Computed values

optB88-vdW//rev-vdW-DF2 run on cyclo[C(CH(CH)(CH2))CCHC(CH3)(O)CCH] adsorbed on Ru(10-15) (remark: the same calculation in rev-vdW-DF2 missed its lab check) finished: formation energy relative to CH₄(g), H₂O(g) and H₂(g) = 8.94 eV
HSE06 (relaxed in HSE06) run on an interstitial N2 molecule in amorphous InGaZnO4 of low density (5.53 g/cm³), at a site beside a void where it rests at charge 0 as an N2 molecule, with N bonded to no metal, and N bonded to no metal, Fermi level at the conduction band minimum, against N2 gas (remark: a learned potential made the glass; not checked against measurements; without dispersion; one site in one model; the glass itself moved as HSE06 relaxed it) finished: formation energy at charge 0 = 0.26 eV